Computed values

LiSi6S [C2/m] | r²SCAN+rVV10 | mean atomic volume 19.9 Å3/atom
CsHgIBr2 [Pmm2] | r²SCAN+rVV10 | mean atomic volume 37.0 Å3/atom
LaPS4 [I41/acd, #142] | r²SCAN+rVV10 | mean atomic volume 24.6 Å3/atom
RaPd2Ge [R-3m, #166] | DFT (r2SCAN) | mean atomic volume 24.4 Å3/atom